First-principles data

monoclinic Al$_3$InGaP$_3$As$_2$ in Pm by DFT-PBE (remark: doubtful: it includes the strain energy of another functional's geometry) -> mixing enthalpy with respect to R3m In$_4$GaP$_3$As$_2$ and R3m Al$_4$GaP$_3$As$_2$ 8.460 meV atom⁻¹
monoclinic Al$_2$In$_2$GaP$_3$As$_2$ in Pm by HSE06+D3(BJ) (remark: doubtful: it includes the strain energy of another functional's geometry) -> mixing enthalpy with respect to R3m In$_4$GaP$_3$As$_2$ and R3m Al$_4$GaP$_3$As$_2$ 1.134 meV atom⁻¹